(100) In2GaN3 surface (space group Cmc2_1), 10.4-Å-thick slab | PBE0@PBE | E_vac − E_VBM 6.25 eV
(0001) α-quartz silica surface (space group P3_221), 9.1-Å-thick slab | r2SCAN | E_vac − E_VBM 8.70 eV [lab value: SiO2 (amorphous): ionisation energy 9.4 eV]
(110) zinc-blende cadmium telluride surface (space group F-43m), 6.8-Å-thick slab | HSE06@PBE | E_vac − E_VBM 5.61 eV [lab value: ionisation energy 5.78 eV ((110) face, photothreshold)]
ordered Hf0.75Zr0.25SSe (space group P3m1), 2D form, 1-layer | LDA | E_vac − E_VBM 5.91 eV